compound & system & functional & remark & result \\
\hline
elementary step SiCl$_2$OC(CH$_3$)(CHC(CH$_3$)(O))(ads) → SiClOC(CH$_3$)(CHC(CH$_3$)(O))(ads) + Cl(ads) on ScSi(010) with Sc/Si termination, indexed with axes c < a < b & - & RPBE//rev-vdW-DF2 & not checked against measurements & ΔE of reaction with adsorbates at infinite separation -1.14 eV \\
reaction H2* → 2 H* on Ru/Si-terminated CsCl-type RuSi(110) precovered with 14.4 H per nm² & supercell area of 0.97 nm² & optB88-vdW//rev-vdW-DF2 & not checked against measurements & ΔE of reaction with adsorbates at infinite separation 0.16 eV \\
reaction Al(C2H5)2(hfac)* → Al(C2H5)(hfac)* + C2H5* on Al/Cu-terminated η2-CuAl(001) (axes b < c < a) & hfac: hexafluoroacetylacetonate & rev-vdW-DF2 & this method puts whole depositions too far uphill & ΔE of reaction with adsorbates at infinite separation -0.71 eV \\
non-crystalline In$_2$O$_3$ & reaction In-O + HCl → In-Cl + H-O of one molecule with one In-O bond, at one representative 2.27 Å In–O bond, attacked In coordinated by 5 O, leaving O by 4 In at 89°, 92° and 115° to that bond & r2SCAN on r2SCAN+rVV10 geometries & the same calculation in r2SCAN+rVV10 missed its lab check on reaction energies; a learned potential made the glass; other bonds change too; the search is unsure in glasses with a metal; the molecule falls apart with no barrier & Δ$_r$E relative to the infinitely separated molecule and glass, negative if exoergic 1.39 eV \\